DFT results

r2SCAN+rVV10 gives Cd4Te2SeS in R3m a volumetric mass density of 5.56 g/cm³, an energy relative to competing phases of 36 meV/atom and a cohesive energy (E_coh) of 2.60 eV atom⁻¹. r2SCAN+rVV10 predicts that YCrB4 in Pbam has a volumetric mass density of 5.21 g/cm³, an energy relative to competing phases of -114 meV/atom, a cohesive energy (E_coh) of 6.27 eV atom⁻¹ and a density of states at the Fermi level of 0.04 per eV per atom. Experimentally, it has a density of 5.14 g/cm³ (YCrB4 type). GGA-PBEsol gives BaBiO3 in Pnma a volumetric mass density of 7.70 g/cm³ and an energy relative to competing phases of 60 meV/atom. In experiments on BaBiO3 (orthorhombic), the density is 7.88 g/cm³. r²SCAN predicts that Zr2TiO6 in P321 has a volumetric mass density of 5.11 g/cm³, an energy relative to competing phases of 35 meV/atom and a cohesive energy (E_coh) of 7.25 eV atom⁻¹. r²SCAN gives Sr2IrGa in Amm2 a volumetric mass density of 6.40 g/cm³, an energy relative to competing phases of 54 meV/atom, a cohesive energy (E_coh) of 3.84 eV atom⁻¹ and a density of states at the Fermi level of 0.39 per eV per atom. r²SCAN predicts that V5S9 in C2/m has a volumetric mass density of 3.58 g/cm³, an energy relative to competing phases of 36 meV/atom, a cohesive energy (E_coh) of 4.65 eV atom⁻¹ and a density of states at the Fermi level of 0.31 per eV per atom. r²SCAN predicts that BeAl2O4 in Imma has a volumetric mass density of 3.69 g/cm³, an energy relative to competing phases of 69 meV/atom and a cohesive energy (E_coh) of 6.36 eV atom⁻¹. Measurements on BeAl2O4 (chrysoberyl, Pnma) find a density of 3.69 g/cm³ (X-ray density from cell). r²SCAN predicts that SrCaBN2Cl in R3m has a volumetric mass density of 2.93 g/cm³, an energy relative to competing phases of 16 meV/atom and a cohesive energy (E_coh) of 5.21 eV atom⁻¹. HSE06+D3 gives Sb2Se2S in R-3m a volumetric mass density of 5.87 g/cm³ and an energy relative to competing phases of 29 meV/atom. r²SCAN gives Tl2GeO3 in Pnma a volumetric mass density of 7.80 g/cm³, an energy relative to competing phases of 22 meV/atom and a cohesive energy (E_coh) of 4.08 eV atom⁻¹. r2SCAN+rVV10 predicts that BaSrAg4Si2S8 in P222 has a volumetric mass density of 4.55 g/cm³, an energy relative to competing phases of 0 meV/atom and a cohesive energy (E_coh) of 4.23 eV atom⁻¹. r2SCAN+rVV10 gives ZrSnO3 in R-3 a volumetric mass density of 4.97 g/cm³, an energy relative to competing phases of 165 meV/atom and a cohesive energy (E_coh) of 6.30 eV atom⁻¹.